Simulation summary

B$_2$Fe$_2$N$_3$Y$_3$(100) slab in I4/mmm, 6.8 Å slab; r2SCAN meta-GGA; WF: 3.17 eV
CuMg$_6$Zn(100) slab in I4/mmm, 4.4 Å slab; HISS (remark: doubtful); WF: 3.60 eV
AuBaGe, slab model of the (11$\bar{2}$0) surface, thickness ≈ 9 Å, indices referred to the ordered cell, Sr substituted for the outermost Ba; r2SCAN meta-GGA; WF: 3.55 eV
Pd$_5$ScZn$_4$(101) slab in P4/mmm, 9.3 Å slab; r2SCAN+SOC; WF: 4.16 eV
Co$_8$Mn(001) slab in I4/mmm, 3.5 Å slab; GGA-PBEsol; WF: 4.63 eV
(11-20) CsIrS2 surface in #194, slab thickness = 5.6 Å; r2SCAN meta-GGA; WF: 2.96 eV
Pd$_2$Zn$_5$, slab model of the (100) surface, thickness t ≈ 13 Å; GGA-PBEsol; WF: 4.46 eV
Co$_2$Hf$_3$Si$_4$(110) slab in C2/m, 7.1 Å slab; HSE06 hybrid DFT; WF: 3.65 eV